Calculated properties

[optB88-vdW//rev-vdW-DF2] AlCl3 adsorbed on Al-terminated RuAl(100) precovered with 1.9 dmbd per nm², 1.61 nm² cell, dmbd: 2,3-dimethylbutadiene (remark: the same calculation in rev-vdW-DF2 missed its lab check on clean surfaces): adsorption energy, with more negative values meaning stronger binding = -2.58 eV
[r²SCAN] Au grain-boundary diffusion in fcc Rh along the Σ5 (210)[001] symmetric tilt boundary (remark: this method missed its lab check): Au_Rh–V_Rh pair migration barrier along [001] = 1.54 eV, Au_Rh–V_Rh pair migration barrier along [1-20] = 1.71 eV, activation energy for migration of the Au interstitial or interstitialcy along [001] = 1.49 eV, activation energy for migration of the Au interstitial or interstitialcy along [1-20] = 2.06 eV
[HSE] vacant O site in low-density amorphous InGaZnO4 (mass density 5.24 g/cm³), mean over 3 sites with 1 In + 2 Ga around the O site (remark: a learned potential made the glass; not checked against measurements): lowest one-hop vacancy diffusion barrier, q = +2 = 0.78 eV
[ωB97M-V/SMD//B3LYP-D4] third transition state of In-N bond oxidation in an InCl2(H2O)-NH2 cluster representing InN, by Br2 in water, 3 further explicit waters, etchant at 1 mol/L, multistep oxidation; at this point: In-Br forms: Wiberg bond index of the In–N bond to the leaving group = 0.31, partial charge on the central In from IAO population analysis = 1.27 e, partial charge on the leaving nitrogen from intrinsic atomic orbital analysis = -0.70 e, Wiberg bond index of the forming In–Br bond = 0.12